First-principles data

Formula; Symmetry; measured; Functional; Result
F5IrRb; No. 123; -; r²SCAN; "mass per unit volume 4.79 g/cm^3; formation energy ΔEcp relative to the most competing phases 52 meV per atom; cohesive energy (E_coh) 3.86 eV per atom"
B3NaO5; No. 4; (Na2O)0.25(B2O3)0.75 (alloy, amorphous): density 2.266 g/cm³ (annealed glass, batch composition, Archimedes in kerosene); r2SCAN+rVV10; "mass per unit volume 2.65 g/cm^3; formation energy ΔEcp relative to the most competing phases 22 meV per atom; cohesive energy (E_coh) 6.37 eV per atom"
As2Li2Sr; No. 11; -; r2SCAN+rVV10; "mass per unit volume 4.08 g/cm^3; formation energy ΔEcp relative to the most competing phases 50 meV per atom; cohesive energy (E_coh) 3.21 eV per atom; Fermi-level density of states 0.23 per eV per atom"
Lu5O12Re2; No. 12; -; r²SCAN; "mass per unit volume 10.08 g/cm^3; formation energy ΔEcp relative to the most competing phases -26 meV per atom; cohesive energy (E_coh) 6.88 eV per atom"
LaPPt; No. 194; -; r²SCAN; "mass per unit volume 9.52 g/cm^3; formation energy ΔEcp relative to the most competing phases -90 meV per atom; cohesive energy (E_coh) 5.89 eV per atom; Fermi-level density of states 0.28 per eV per atom"
AlGeLi2; No. 216; -; PBE; "mass per unit volume 2.87 g/cm^3; formation energy ΔEcp relative to the most competing phases 153 meV per atom; cohesive energy (E_coh) 2.74 eV per atom; Fermi-level density of states 0.60 per eV per atom"
Li4Sr3Sb4; Immm; density 4.52 g/cm³ (single crystal, measured density); r²SCAN; "mass per unit volume 4.48 g/cm^3; cohesive energy (E_coh) 3.03 eV per atom; Fermi-level density of states 0.09 per eV per atom"
Cs2BaI4; I-42d; Cs2BaI4 (phase not stated): density 4.5 g/cm³ (Eu-doped); r2SCAN+rVV10; "mass per unit volume 4.63 g/cm^3; cohesive energy (E_coh) 3.28 eV per atom"
Bi2NiZr4; No. 140; -; PBE; "mass per unit volume 8.59 g/cm^3; formation energy ΔEcp relative to the most competing phases 45 meV per atom; cohesive energy (E_coh) 5.34 eV per atom; Fermi-level density of states 1.00 per eV per atom"
BaGe2; P63/mmc; BaGe2 (orthorhombic BaSi2 type, Pnma): density 5.14 g/cm³; r²SCAN; "mass per unit volume 5.64 g/cm^3; formation energy ΔEcp relative to the most competing phases 44 meV per atom; cohesive energy (E_coh) 3.85 eV per atom; Fermi-level density of states 0.20 per eV per atom"
KO6TaW; No. 8; -; r²SCAN; "mass per unit volume 6.84 g/cm^3; cohesive energy (E_coh) 6.39 eV per atom"
F8Fe3KO; No. 123; -; r2SCAN+U; mass per unit volume 3.48 g/cm^3
Be5I10Se2Zn2; No. 1; -; r²SCAN; "mass per unit volume 4.66 g/cm^3; formation energy ΔEcp relative to the most competing phases 47 meV per atom; cohesive energy (E_coh) 2.77 eV per atom"
BaCoF4; Cmc21; density 4.98 g/cm³ (single crystal); PBE; "mass per unit volume 4.85 g/cm^3; formation energy ΔEcp relative to the most competing phases -4 meV per atom; cohesive energy (E_coh) 4.73 eV per atom"
Ce2NpO6; No. 164; -; r²SCAN; "mass per unit volume 8.47 g/cm^3; formation energy ΔEcp relative to the most competing phases 0 meV per atom; cohesive energy (E_coh) 6.97 eV per atom"
Cs2HgTe2; I4/mmm; -; PBE; "mass per unit volume 4.05 g/cm^3; formation energy ΔEcp relative to the most competing phases 9 meV per atom; cohesive energy (E_coh) 2.09 eV per atom"
Tl2MnVCl6; R-3; -; r2SCAN+U; "mass per unit volume 4.83 g/cm^3; formation energy ΔEcp relative to the most competing phases 21 meV per atom"
IrPtRh2; No. 187; -; r²SCAN; "mass per unit volume 17.26 g/cm^3; formation energy ΔEcp relative to the most competing phases 26 meV per atom; cohesive energy (E_coh) 5.92 eV per atom; Fermi-level density of states 1.35 per eV per atom"
F6In2Zr; No. 15; -; PBE; "mass per unit volume 3.38 g/cm^3; formation energy ΔEcp relative to the most competing phases 4 meV per atom; cohesive energy (E_coh) 4.83 eV per atom"
Li4N2Sr; No. 136; -; r²SCAN; "mass per unit volume 2.99 g/cm^3; cohesive energy (E_coh) 2.94 eV per atom"
P2S8Sr3; No. 147; -; r²SCAN; "mass per unit volume 3.09 g/cm^3; formation energy ΔEcp relative to the most competing phases 59 meV per atom; cohesive energy (E_coh) 4.12 eV per atom"
BaSb3; No. 12; -; r²SCAN; "mass per unit volume 5.83 g/cm^3; formation energy ΔEcp relative to the most competing phases -22 meV per atom; Fermi-level density of states 0.11 per eV per atom"
Cs5Au3O2; Pbam; -; r2SCAN+rVV10; "mass per unit volume 6.48 g/cm^3; formation energy ΔEcp relative to the most competing phases 15 meV per atom; cohesive energy (E_coh) 2.93 eV per atom"
W2Si2N5; P3m1; -; PBE; "mass per unit volume 8.19 g/cm^3; cohesive energy (E_coh) 6.52 eV per atom; Fermi-level density of states 0.14 per eV per atom"